First-principles data

1. ZrPtGe in F-43m: DFT-LDA (remark: without LO-TO splitting) top zone-centre optical mode 217 cm-1